Computed values

clean Cu(111) surface, inhibitor layer of 1-octanethiol (bound by OctSH → C8H17S* + ½ H2), grafting density 0.7 molecules/nm², 1.48 nm² simulation cell; r²SCAN+rVV10; electron work function: 4.16 eV
rock-salt TiN in Fm-3m, Zr migration by the vacancy mechanism, path: the lowest for long-range travel, on Ti's site, paired with a vacancy of Ti; GGA-PBEsol (remark: a rival form or path lies close; not checked against measurements); migration barrier at a hydrostatic volumetric strain of -1.5%: 4.698 eV; migration barrier at a hydrostatic volumetric strain of +1.5%: 4.483 eV; Em at -2% biaxial (001) in-plane strain, most favourable orientation: 4.506 eV; Em at +2% biaxial (001) in-plane strain, most favourable orientation: 3.949 eV; minimum hopping barrier among orientations at ε = -1% under uniaxial stress σ ∥ [100]: 4.457 eV; minimum hopping barrier among orientations at ε = +1% under uniaxial stress σ ∥ [100]: 4.448 eV